DFT results

compound & space group & case & functional & remark & formation energy [eV] \\
\hline
InGa5AsSb5 & P2 & neutral Ga vacancy (site 1 of 3), 24-atom cell, from the pure elements & r²SCAN & doubtful: the k-mesh, or the interpolation on it, may be too coarse & 2.20 \\
Ga6Al2P3As5 & Pm & neutral Ga_Al (site 1 of 2), 32 atoms per supercell, pure elements as reference & r²SCAN & - & 0.36 \\
SrMg4Zn & Pmma & neutral V_Mg (next to 8 Mg, 2 Sr and 2 Zn), 24 atoms per supercell, pure elements as reference & PET-OMAD-S (machine-learned potential) & - & 0.85 \\
W3MoS5Te3 & Pm & neutral V_S (site 1 of 5), 24 atoms per supercell, pure elements as reference & r²SCAN+rVV10 & - & 3.80 \\
LiSrP & P4/nmm & neutral V_Li, 24 atoms per supercell, pure elements as reference & PBEsol & doubtful: it includes the strain energy of another functional's geometry & 1.82 \\
Sr2MgIr4Sb3 & P-4m2 & neutral Mg interstitial, 30-atom cell, from the pure elements & PET-MAD-S 1.6 (machine-learned potential) & - & 2.71 \\
TbFe2Si2 & I4/mmm & neutral V_Tb, 25 atoms per supercell, pure elements as reference & MACE-MPA-0 (machine-learned potential) & not the ground state & 4.36 \\
Ti5In6 & Immm & neutral V_Ti (site 2 of 3), 33-atom supercell, Ti-rich conditions & LDA & doubtful: it includes the strain energy of another functional's geometry & -0.25 \\
Hf6ZrNbN8 & Cm & neutral V_N (site 7 of 8), 48 atoms per supercell, pure elements as reference & PET-OMat-S (machine-learned potential) & - & 3.40 \\
Ca2La3Sn3 & P63/mcm & neutral H_i, 32 atoms per supercell, pure elements as reference & vdW-DF-cx & doubtful: it includes the strain energy of another functional's geometry & -1.12 \\
Cs3K2AuAs2 & R-3m & neutral Au_As, 32 atoms per supercell, pure elements as reference & PBEsol & - & 1.89 \\
RuCoCu2Al6 & P3m1 & neutral H_i, 30 atoms per supercell, pure elements as reference & OFR2 & doubtful: it includes the strain energy of another functional's geometry & 0.03 \\